{"formula": "gaseous B(AsH3)⁻", "case": "triplet, in loosely held pieces, anion of: (arsine)boron", "xc": "ωB97X-D3(BJ)", "B-As distance [Å]": 3.438}